Computed values

* NH$_2$/NH-terminated β-Si$_3$N$_4$(10$\bar{1}$0) (4.5 NH$_2$/nm², 4.5 NH/nm²), etch step (*N)3Si(NH2) + H2O(g) → (*N)2Si(NH2)(OH) + *NH (H2O breaking the Si-N back bond), simulation cell of 1.32 nm²: HSE06-D3(BJ)//r2SCAN+rVV10 theoretical band gap of the thin slab before the reaction step, including surface states 4.67 eV, highest occupied level of the slab relative to the vacuum level before reaction -5.52 eV, position of the slab's lowest empty level prior to reaction, with the vacuum level set to zero -0.85 eV
* Si(100)-2×1 slab with one OH on every dimer atom on one side of the row and one H on every dimer atom on the other, reaction O-H* + AlMe3 → O-AlMe2* + CH4 (first ligand exchange), in-plane supercell area of 1.18 nm²: HSE06-D3(BJ)//r2SCAN+rVV10 (remark: its k-points omit Γ, so the gap may be too wide) theoretical thin-slab band gap including surface states before the reaction 1.99 eV, highest occupied level of the slab relative to the vacuum level before the reaction -5.25 eV, slab ε$_{LUMO}$ referenced to the vacuum level (before reaction) -3.26 eV, theoretical gap between the highest occupied and lowest unoccupied levels of the thin slab at the transition state (surface states included) 1.99 eV, theoretical thin-slab band gap with surface states for the product surface after any gaseous product has desorbed 1.97 eV, post-reaction HOMO level of the slab relative to E$_{vac}$ (any gaseous by-product removed) -5.54 eV
* α-cristobalite SiO$_2$(101) surface with 4.9 single silanols/nm², etch step (*O)3SiF + CF2(g) → (*O)2SiF-CF2-*O (CF2 inserting into the Si-O back bond), simulation cell of 1.63 nm²: r2SCAN+rVV10 theoretical band gap of the thin slab before the reaction step, including surface states 6.68 eV, theoretical gap between the highest occupied and lowest unoccupied levels of the thin slab at the TS, including surface states 6.05 eV, theoretical E$_{gap}$ (thin slab, incl. surface states, products adsorbed) 6.51 eV
* pristine (11$\bar{2}$0) facet of AlN, neutral Ga atom on Al's site, in-plane supercell area of 1.07 nm²: HSE06-D3(BJ)//r2SCAN+rVV10 (remark: its k-points omit Γ, so the gap may be too wide) theoretical gap of the thin slab with its surface states (with Ga in the top atomic layer) 4.72 eV, highest occupied level of the slab (with Ga in the top atomic layer, relative to vacuum) -6.64 eV, lowest unoccupied level of the slab (with Ga in the top atomic layer, relative to vacuum) -1.92 eV, theoretical gap of the thin slab with its surface states (with Ga in the second atomic layer) 4.74 eV, highest occupied level of the slab (with Ga in the second atomic layer, relative to vacuum) -6.60 eV, lowest unoccupied level of the slab (with Ga in the second atomic layer, relative to vacuum) -1.86 eV
* hydroxylated monoclinic HfO2(-111), with 2.3 terminal OH and 2.3 bridging OH per nm², reaction O-H* + AlCl3 → O-AlCl2* + HCl (first ligand exchange), in-plane supercell area of 1.31 nm²: HSE06-D3(BJ)//r2SCAN+rVV10 (remark: other bonds change too) theoretical thin-slab band gap with surface states for the product surface after any gaseous product has desorbed 5.97 eV, post-reaction HOMO level of the slab relative to E$_{vac}$ (any gaseous by-product removed) -8.04 eV, position of the reacted slab's lowest empty electronic state relative to E$_{vac}$ after release of any product gas -2.08 eV
* OH-terminated 4H-SiC(0001) (one OH per surface Si atom), etch step (*C)3Si(OH) + HF(g) + HF(g) → (*C)2SiF(OH) + *CH + HF(g) (HF breaking the Si-C back bond, with a second HF as the proton's relay), simulation cell of 0.98 nm²: HSE06-D3(BJ)//r2SCAN+rVV10 (remark: on the hexagonally stacked one of this polytype's two terraces) theoretical band gap of the thin slab before the reaction step, including surface states 3.38 eV, highest occupied level of the slab relative to the vacuum level before reaction -6.29 eV, position of the slab's lowest empty level prior to reaction, with the vacuum level set to zero -2.91 eV, theoretical electronic band gap of the thin slab model at the end of the step, including surface states, with any evolved gas removed 3.34 eV, E$_{HOMO}$ of the reacted slab (E$_{vac}$ = 0, any gas product removed) -6.43 eV, bottom of the slab's unoccupied states relative to vacuum at the end of the step, with any evolved gas removed -3.10 eV
* non-crystalline InGaZnO$_4$ with an adsorbate-free surface, reaction AlMe3 → AlMe2* + Me* (dissociative adsorption), in-plane supercell area of 1.16 nm²: HSE06-D3(BJ)//r2SCAN+rVV10 (remark: one patch of a glass that a learned potential made) theoretical thin-slab band gap including surface states before the reaction 2.99 eV, highest occupied level of the slab relative to the vacuum level before the reaction -8.02 eV, slab ε$_{LUMO}$ referenced to the vacuum level (before reaction) -5.03 eV, theoretical energy gap of the thin slab including surface states with the products bound to the surface 2.29 eV
* chlorinated (0001) surface of α-Al$_2$O$_3$ bearing 5.1 terminal chlorine atoms and 5.1 bridging OH groups per square nanometer, etch step *AlCl + *O + HF(g) + HF(g) → *AlCl-F + *O-H + HF(g) (HF splitting its H-F bond over AlCl and O, with a second HF as the proton's relay), simulation cell of 1.37 nm²: r2SCAN+rVV10 (remark: the saddle covers only a later part of the step) theoretical gap between the highest occupied and lowest unoccupied levels of the thin slab at the TS, including surface states 5.65 eV
* (2×1)-reconstructed Si$_{0.5}$Ge$_{0.5}$(100) surface with each dimer atom terminated by one chlorine atom, etch step (*Ge)2SiCl2 + HCl(g) → (*Ge)SiCl3 + *GeH (HCl breaking the Si-Ge back bond; once the site has reacted with 1 Cl2), cleavage of the 2.37 Å bond of the Si initially coordinated by Cl at 2.03 and 2.09 Å and Ge at 2.37 and 2.43 Å, cell area 1.22 nm²: HSE06-D3(BJ)//r2SCAN+rVV10 (remark: includes the strain of a crowded layer; its k-points omit Γ, so the gap may be too wide; one random arrangement of the alloy; other bonds change too) theoretical E$_{gap}$ (thin slab, incl. surface states, products adsorbed) 1.50 eV
* Ge(100)-(2×1), with one H on each dimer atom, etch step (*Ge)2(*GeH)GeH + H2O(g) + H2O(g) → (*Ge)(*GeH)GeH(OH) + *GeH + H2O(g) (H2O breaking the Ge-Ge back bond, with a second H2O as the proton's relay), 1.28 nm² cell: HSE06-D3(BJ)//r2SCAN+rVV10 (remark: its k-points omit Γ, so the gap may be too wide) theoretical band gap of the thin slab before the reaction step, including surface states 1.75 eV, highest occupied level of the slab relative to the vacuum level before reaction -5.11 eV, position of the slab's lowest empty level prior to reaction, with the vacuum level set to zero -3.36 eV, theoretical gap between the highest occupied and lowest unoccupied levels of the thin slab at the TS, including surface states 1.62 eV, theoretical electronic band gap of the thin slab model at the end of the step, including surface states, with any evolved gas removed 1.78 eV, E$_{HOMO}$ of the reacted slab (E$_{vac}$ = 0, any gas product removed) -5.44 eV
* NH$_2$/OH/NH-terminated a-Si$_2$N$_2$O (1.7, 3.4 and 3.4 groups/nm², respectively), etch step (*NH)2(*O)Si(OH) + HF(g) + HF(g) → (*NH)2(*O)SiF + HF(g) + H2O(g) (HF replacing OH, with a second HF as the proton's relay), cleavage of the 1.62 Å bond of the Si initially coordinated by O at 1.62 and 1.66 Å and N at 1.70 and 1.73 Å, cell area 1.18 nm²: HSE06-D3(BJ)//r2SCAN+rVV10 (remark: one patch of a glass that a learned potential made; one site of one small amorphous model; the saddle covers only a later part of the step; the surface is metastable, as it has a lower form) theoretical gap between the highest occupied and lowest unoccupied levels of the thin slab at the TS, including surface states 5.16 eV
* MgO(100) (clean surface), etch step *OH + *OH → *O + H2O(g) (H2O forming from OH and a neighbouring OH; once the site has reacted with 2 HF), simulation cell of 1.41 nm²: HSE06-D3(BJ)//r2SCAN+rVV10 theoretical electronic band gap of the thin slab model at the end of the step, including surface states, with any evolved gas removed 4.79 eV, E$_{HOMO}$ of the reacted slab (E$_{vac}$ = 0, any gas product removed) -6.93 eV, bottom of the slab's unoccupied states relative to vacuum at the end of the step, with any evolved gas removed -2.14 eV